Computed values

compound	symmetry	case	method	remark	result
quartz (silicon dioxide)	P3_221, no. 154	S-C pair (S_{O}–C_{Si}), charge state 0	r2SCAN meta-GGA	such values missed their lab check; the frozen core may make Si's shifts 10 to 20% too large	initial-state Si 2p core-level binding energy shift relative to the pristine crystal for an atom 2.6 Å from the defect center 0.07 eV; initial-state Si 2p core-level binding energy shift relative to the pristine crystal for an atom 2.9 Å from the defect center 0.31 eV; initial-state Si 2p core-level binding energy shift relative to the pristine crystal for an atom 3.1 Å from the defect center 0.29 eV; initial-state Si 2p core-level binding energy shift relative to the pristine crystal for an atom 3.3 Å from the defect center 0.32 eV
4H-silicon carbide	-	vacancy-B pair (V_{C}–B_{C}), 4H polytype, -1 charge state, C site with 4 Si neighbors at 1.89 Å	r2SCAN meta-GGA	such values missed their lab check; the frozen core may make Si's shifts 10 to 20% too large	initial-state Si 2p core-level binding energy shift relative to the pristine crystal for an atom 1.2 Å from the defect center -0.88 eV; silicon 2p initial-state core-level shift (CLS) in binding energy with respect to the pristine crystal, for the one atom with the lower value among 2 inequivalent types 2.3 Å from the center of the defect -0.24 eV; Si 2p BE shift vs. defect-free bulk in the initial-state approximation (single atom 2.3 Å from the defect centre, higher-valued of 2 environments at this distance) -0.17 eV; ΔEB(Si 2p) relative to the perfect crystal (initial state, mean of 2 atoms 2.5 Å from the defect centre) -1.04 eV; initial-state Si 2p core-level binding energy shift relative to the pristine crystal for an atom 3.1 Å from the defect center -0.30 eV; initial-state Si 2p core-level binding energy shift relative to the pristine crystal for an atom 3.3 Å from the defect center -0.83 eV
silicon	-	Se on a lattice site, charge state +2	r2SCAN meta-GGA	such values missed their lab check; one k-point can split like atoms by about 0.3 eV; the frozen core may make Si's shifts 10 to 20% too large	ΔEB(Si 2p) relative to the perfect crystal (initial state, mean of 4 atoms 2.5 Å from the defect centre) 1.50 eV; ΔEB(Si 2p) relative to the perfect crystal (initial state, mean of 12 atoms 3.9 Å from the defect centre) 0.63 eV
β-silicon nitride	-	O-C pair (O_{i}–C_{Si}), charge state -2	r2SCAN meta-GGA	such values missed their lab check	silicon 2p initial-state core-level shift (CLS) in binding energy with respect to the pristine crystal, for the one atom with the lower value among 2 inequivalent types 3.6 Å from the center of the defect -0.80 eV; Si 2p BE shift vs. defect-free bulk in the initial-state approximation (single atom 3.6 Å from the defect centre, higher-valued of 2 environments at this distance) -0.65 eV; initial-state N 1s core-level binding energy shift relative to the pristine crystal for an atom 3.8 Å from the defect center -0.81 eV; initial-state Si 2p core-level binding energy shift relative to the pristine crystal for an atom 4.0 Å from the defect center -1.88 eV; initial-state N 1s core-level binding energy shift relative to the pristine crystal for an atom 4.1 Å from the defect center -1.22 eV; initial-state Si 2p core-level binding energy shift relative to the pristine crystal for an atom 4.2 Å from the defect center -1.91 eV